According to r²SCAN, an O atom (bonded to 3 In and 1 Zn; 3.64 Å from the defect) at interstitial H (charge -1; as a hydroxyl; nearest metals Zn at 2.3 Å, In at 2.6 Å, In at 2.7 Å, In at 2.8 Å and Ga at 2.9 Å) in reduced-density amorphous InGaZnO4 (ρ = 4.75 g cm⁻³) (remark: such values missed their lab check; a learned potential made the glass; metals trap two of the electrons, and in HSE06 such forms are almost never as stable as charge +1; includes a lasting rearrangement of the glass; the sign means little, as η is near 1) has a C_Q (e²qQ/h) of ¹⁷O of 1.85 MHz and an asymmetry parameter of the nuclear quadrupole interaction of 0.92.